model 3 of the SiO2/Si(001) interface, Si dangling bond (backed by three Si, a model of the Pb1 centre) near the interface, 1.0 Å into the Si from interface 1, total charge +1, reaction: Si-H → bare Si + H in a nearby bond
functional: HSE06
remark: one path at one site in one model; this method missed its lab check
energy of the transition state relative to the neutral passivated site alone and a hole at the valence edge of Si: 2.20 eV
energy of the final state relative to the neutral passivated site alone and a hole at the valence edge of Si: 1.68 eV

Si2N2O on a Si(001) substrate, Si dangling bond (backed by three Si, a centre of the Pb family) near the interface, 0.8 Å into the Si from interface 1, total charge +1, reaction: Si-H → bare Si + H in a nearby bond
functional: r2SCAN
remark: one path at one site in one model; the same calculation in HSE06 missed its lab check
energy of the transition state relative to the neutral passivated site alone and a hole at the valence edge of Si: 2.33 eV
energy of the final state relative to the neutral passivated site alone and a hole at the valence edge of Si: 1.46 eV

three-coordinated Si dangling-bond site (all three neighbours Si) near the interface of HfO2/SiO2 on a Si(001) substrate, 0.4 Å into the Si from interface 1, the upper (001) face of Si against SiO2, total charge +1, reaction: Si-H → bare Si + H in a nearby bond
functional: HSE06
remark: one path at one site in one model; this method missed its lab check
energy of the transition state relative to the neutral passivated site alone and a hole at the valence edge of Si: 2.32 eV